Q: What does rev-vdW-DF2 give for single Pd atom on freestanding pristine monolayer 1H-NbS2 (remark: not checked against measurements)?
A: The permeation barrier across the sheet, referenced to the landing site is 2.92 eV.

Task: estimate the r2SCAN+rVV10 result for one Ir atom adsorbed on a freestanding 1H-MoS2 monolayer bearing one upper-surface V_S, at 4% biaxial tension (remark: not checked against measurements; leaving the opening costs more).
Answer: penetration barrier from above, relative to the landing site 2.29 eV and out-of-plane diffusion barrier across the sheet from the bottom side, from the landing site 2.29 eV